{"formula": "BaSrPb2O6", "sg": "Pmc21", "xc": "r2SCAN meta-GGA", "average volume per atom [Å³/atom]": 15}